Calculated properties

Within PET-OMAD-S (machine-learned potential), alpha-PbBiVO5 is found to have a volume of 15.6 Å³ per atom. Within r²SCAN, orthorhombic Ca2TeF2 (Fmmm, no. 69) is found to have a static dielectric constant of 14.0. t-HfO2 was studied in HSE06, where its theoretical band gap equals 6.41 eV. When HfO2 (amorphous) is measured, the band gap is 5.7 eV (electron energy loss spectroscopy). Within HSE12s, tetragonal Al3PSb2 (I-4m2, no. 119) (under 1.5 GPa pressure) is found to have a theoretical smallest direct gap of 1.443 eV.